Calculated properties

| Crystal | System | Theory | Remark | Result |
|---|---|---|---|---|
| Mo(CO)<sub>2</sub>* dissociation into Mo(CO)* and CO* on Mo(111) | - | rev-vdW-DF2 | this method missed its lab check; the saddle has no imaginary mode on a rigid slab | activation barrier from the adsorbed reactant 0.39 eV |
| dissociation of adsorbed Ir(CH<sub>2</sub>CHCH<sub>2</sub>)<sub>3</sub> into adsorbed Ir(CH<sub>2</sub>CHCH<sub>2</sub>)<sub>2</sub>(CH<sub>2</sub>CHCH) and H on CH<sub>2</sub>CHCH<sub>2</sub>-precovered Al/Ir-terminated IrAl(110) (2.8 CH<sub>2</sub>CHCH<sub>2</sub>/nm²) | 1.79 nm² surface supercell | r²SCAN+rVV10//rev-vdW-DF2 | the same calculation in rev-vdW-DF2 missed its lab check on clean surfaces' barriers | activation barrier from the adsorbed reactant 0.28 eV; energy of the transition state relative to the gas-phase reactant -0.44 eV |